Simulation summary

C₇Lu₄ in P2₁/c, monoclinic (geometry optimized at the r²SCAN level, axis convention a < c < b) was studied in r2SCAN + Boltzmann transport with a constant mean free path (remark: this method missed its lab check; its Fermi surface is small, so slight doping could change this greatly; it has a gap, or nearly one, in some functional, so may be no metal; the mean Hall coefficient's sign depends on the scattering that is assumed; the bands' parts of the mean Hall coefficient nearly cancel, so unequal scattering could change even its sign; so anisotropic that a polycrystal's value can lie far from the mean), where its ordinary Hall effect (OHE) coefficient averaged over orientations at 295 K (weak field, negative for electrons) equals 16.9 ×10⁻¹⁰ m³/C.
Within PBEsol + Boltzmann transport with a constant mean free path, PSc₃ in Pnma, orthorhombic (crystal structure from r2SCAN, cell edges c, a, b in order of increasing length) (remark: the same calculation in r2SCAN missed its lab check; the mean Hall coefficient's sign depends on the scattering that is assumed) is found to have a low-field ordinary Hall constant at 295 K for a field applied along the a direction (positive if hole-like) of -1.07 ×10⁻¹⁰ m³/C, an ordinary R_H (B ∥ b, B → 0, 295 K) of -16.5 ×10⁻¹⁰ m³/C, a weak-field ordinary Hall constant at 295 K for a c-axis field (positive if hole-like) of 12.4 ×10⁻¹⁰ m³/C and an ordinary Hall effect (OHE) coefficient averaged over orientations at 295 K (weak field, negative for electrons) of -1.72 ×10⁻¹⁰ m³/C.
Within r2SCAN + Boltzmann transport with a constant relaxation time, GaPtZr in P-62m, hexagonal (geometry optimized at the r²SCAN level) (remark: this method missed its lab check on Hall coefficients for a constant mean free path; so anisotropic that a polycrystal's value can lie far from the mean; numerically unsure, as it hardly conducts in one direction) is found to have a low-field ordinary Hall constant at 295 K for a field applied along the a direction (positive if hole-like) of 2.73 ×10⁻¹⁰ m³/C, a weak-field ordinary Hall constant at 295 K for a c-axis field (positive if hole-like) of -27.5 ×10⁻¹⁰ m³/C and an ordinary Hall effect (OHE) coefficient averaged over orientations at 295 K (weak field, negative for electrons) of -7.34 ×10⁻¹⁰ m³/C.
Within LAK + Boltzmann transport with a constant relaxation time, D022 tantalum trialuminide (geometry optimized at the r²SCAN level) (remark: the same calculation in r2SCAN missed its lab check on Hall coefficients for a constant mean free path; the mean Hall coefficient's sign depends on the scattering that is assumed) is found to have a low-field ordinary Hall constant at 295 K for a field applied along the a direction (positive if hole-like) of -48.3 ×10⁻¹⁰ m³/C, a weak-field ordinary Hall constant at 295 K for a c-axis field (positive if hole-like) of 29.0 ×10⁻¹⁰ m³/C and an ordinary Hall effect (OHE) coefficient averaged over orientations at 295 K (weak field, negative for electrons) of -22.5 ×10⁻¹⁰ m³/C.
filled skutterudite Fe₄LaP₁₂ (geometry optimized at the r²SCAN level) was studied in LAK + Boltzmann transport with a constant relaxation time (remark: the same calculation in r2SCAN missed its lab check on Hall coefficients for a constant mean free path), where its ordinary R_H (295 K, B → 0) equals 11.8 ×10⁻¹⁰ m³/C.
Within LAK + Boltzmann transport with a constant relaxation time, Chevrel-phase Mo₆S₈Tl (geometry optimized at the r²SCAN level) (remark: the same calculation in r2SCAN missed its lab check on Hall coefficients for a constant mean free path) is found to have a low-field ordinary Hall constant at 295 K for a field applied along the a direction (positive if hole-like) of -16.3 ×10⁻¹⁰ m³/C, a weak-field ordinary Hall constant at 295 K for a c-axis field (positive if hole-like) of -9.79 ×10⁻¹⁰ m³/C and an ordinary Hall effect (OHE) coefficient averaged over orientations at 295 K (weak field, negative for electrons) of -14.1 ×10⁻¹⁰ m³/C.
Within PBEsol + Boltzmann transport with a constant relaxation time, Rh₂Si₂Y in I4/mmm, tetragonal (geometry optimized at the r²SCAN level) (remark: the same calculation in r2SCAN missed its lab check on Hall coefficients for a constant mean free path) is found to have a low-field ordinary Hall constant at 295 K for a field applied along the a direction (positive if hole-like) of 6.56 ×10⁻¹⁰ m³/C, a weak-field ordinary Hall constant at 295 K for a c-axis field (positive if hole-like) of 6.05 ×10⁻¹⁰ m³/C and an ordinary Hall effect (OHE) coefficient averaged over orientations at 295 K (weak field, negative for electrons) of 6.39 ×10⁻¹⁰ m³/C.
NiP₃W₂ in C2/m, monoclinic (crystal structure from r²SCAN, cell edges b, c, a in order of increasing length) was studied in r2SCAN + Boltzmann transport with a constant relaxation time (remark: this method missed its lab check on Hall coefficients for a constant mean free path), where its ordinary Hall effect (OHE) coefficient averaged over orientations at 295 K (weak field, negative for electrons) equals 0.602 ×10⁻¹⁰ m³/C.